{"compound": "D03 Fe3Ga", "system": "Ga-site Ge (Ge_Ga), site fraction 1/8", "method": "DFT (r2SCAN)", "density of states within about 0.4 eV of the Fermi energy [states/eV per atom]": 0.752, "DOS spin polarization near EF [%]": -55.03, "total magnetic moment per cell [Bohr magnetons]": 60.64, "max. atomic spin moment ms [Bohr magnetons]": 2.693}
{"compound": "ThSi2-type YSi2", "system": "Y-site vanadium, site fraction 1/10", "method": "DFT (r2SCAN)", "density of states within about 0.4 eV of the Fermi energy [states/eV per atom]": 0.441, "total magnetic moment per cell [Bohr magnetons]": 0.044, "max. atomic spin moment ms [Bohr magnetons]": 0.027}